Simulation summary

Calculations on La3RuAl3Si2 (space group P-62m, no. 189) with r2SCAN meta-GGA yield a Ru quadrupolar coupling constant C_Q (absolute value) of 55.3 MHz, a maximum ruthenium nuclear quadrupole resonance (NQR) frequency of 16.6 MHz, an EFG V_zz (Al) of -2.82 ×10²¹ V/m², a η_Q(Al) of 0.22, an Al quadrupolar coupling constant C_Q (absolute value) of 9.98 MHz and a maximum aluminum nuclear quadrupole resonance (NQR) frequency of 2.97 MHz.